DFT results

Calculations on LaCu2InO4(11-20) surface (space group P-3m1, No. 164) (9.0 Å thin film) with HSE12s+SOC yield a calculated minimum direct energy gap of 1.986 eV.
Calculations on V substituting for Ge in Cu2ZnGeTe4 (space group I-42m) (1 in 5) with r²SCAN yield a lattice constant a of 6.021 Å, a c lattice constant of 11.98 Å and a relative change in volume per atom of -0.332 %.
With GGA-PBEsol, we obtain for Al substituting for Sb in Zr6BiSb (space group Pm-3) (1 in 8) a density of states within about 0.4 eV of the Fermi energy of 1.311 states/eV per atom.
With r²SCAN, we obtain for YWO4(010) surface (space group Cmmm, No. 65) (13.8 Å thin film) an avg. NN distance r_NN of 1.998 Å, a slab thickness d between the centres of the outermost atoms of 12.92 Å and a shortest nearest-neighbor distance of 1.889 Å.
With r2SCAN+D3(BJ), we obtain for Sc4AgCu2Ga (space group R-3m, No. 166) an E_form of -0.39 eV atom⁻¹.
With HISS+SOC, we obtain for a film, in (10-10) orientation, of Pd6Sn2Si (thickness ≈ 12 Å, indices referred to the ordered cell, Ni substituted for the outermost Pd) a WF of 4.66 eV.
With GGA-PBEsol, we obtain for Ca2CoCu2O5 (space group Cmmm) an E_form of -1.62 eV atom⁻¹.
With rVV10, we obtain for a niobium substitutional on tantalum (next to 3 S and 3 Se) in Hf2Ta2SSe7 (space group P3m1, No. 156) (1 out of 6) a substitution energy E_sub of -0.16 eV.
Calculations on Ta3VPt4 (space group Fmm2, No. 42) with SevenNet-0 (machine-learned potential) yield an E_form of -0.66 eV atom⁻¹.
With PET-OMat-S+D3(BJ) (machine-learned potential), we obtain for a zinc substitutional on platinum (7-fold site) in Nb4Pt5Sn5 (space group P1, No. 1) (1 out of 10) a substitution energy E_sub of 2.56 eV.
Calculations on BaPd2SnSb (space group P4/nmm) with GGA-PBEsol yield an E_form of -0.81 eV atom⁻¹.
Calculations on Ti2Pt3Se10 (space group C2/m) with rVV10 (remark: without LO-TO splitting) yield a highest Γ-point phonon frequency of 282 1/cm.